{"formula": "B4NP2As", "sg": "P3m1, #156", "case": "under 10 GPa", "xc": "TPSS", "volume per atom [Å^3/atom]": 10}
{"formula": "CuAg2Sn4", "sg": "C2/m, #12", "xc": "r²SCAN", "Debye temperature ΘD from the average sound velocity [K]": 190.9}
{"formula": "Rn", "sg": "Im-3m", "case": "at 6 GPa", "xc": "HSE06+D3", "a [Å]": 4.429, "density [g/cc]": 8.489, "average distance from each atom to its closest neighbor [Å]": 3.835, "shortest Rn–neighbor distance in the first coordination shell [Å]": 3.835, "longest Rn bond length in the first coordination shell [Å]": 3.835, "volumetric strain [%]": -43.50}
{"formula": "Mo4Mn5CrCo2", "sg": "C2/m, #12", "xc": "r²SCAN", "a [Å]": 7.973, "lattice parameter b [Å]": 4.620, "unit-cell edge length c [Å]": 8.335, "density [g/cc]": 9.474, "average distance from each atom to its closest neighbor [Å]": 2.443, "conventional-cell β [degrees]": 108.9}
{"formula": "CaCoS2O8", "sg": "C2/m", "xc": "r²SCAN", "magnetic moment per atom [μB per atom]": 0.2}
{"formula": "C14H12O8S4", "sg": "P-1", "case": "+1% uniaxial strain along [001], other dimensions held", "xc": "DD-r²SCANH", "calculated minimum direct energy gap [eV]": 2.799}
{"formula": "LaAu2InO4", "sg": "C2/m", "xc": "r²SCAN", "remark": "doubtful", "directionally averaged hole effective mass (harmonic mean) [m₀]": 2.706}
{"formula": "Zn3Pb5Se4Te4", "sg": "Cm", "xc": "r²SCAN", "E_onset (α = 10 μm⁻¹) [eV]": 1.978, "reflectivity R(λ = 589 nm) [%]": 36.31, "refractive index at a wavelength of 589 nm": 3.910, "589 nm extinction coefficient": 0.668, "refractive index at a wavelength of 193 nm": 1.318, "193 nm extinction coefficient": 1.699}
{"formula": "BaNbS3", "sg": "Pm-3m", "xc": "r²SCAN", "volume per atom [Å^3/atom]": 23}
{"formula": "Sr2Ta2O7", "sg": "Cmc21", "case": "+2% biaxial strain in the (001) plane", "xc": "r²SCAN", "E(ε) − E(0) [meV atom⁻¹]": 9.460, "avg. in-plane stress (+ = tension) [GPa]": 5.542}
{"formula": "NaBi2S3F", "sg": "P21/m, #11", "xc": "PET-MAD-S 1.6 (machine-learned potential)", "wavenumber of the lowest-lying optical phonon at the Brillouin zone centre (negative if imaginary) [1/cm]": 13.32}
{"formula": "Au2CdTe2", "sg": "P21/m, #11", "case": "at the lattice parameters of In2CdTe2", "xc": "GGA-PBEsol", "electronic DOS in a window of about ±0.2 eV centered on the Fermi energy [states/eV per atom]": 0.659}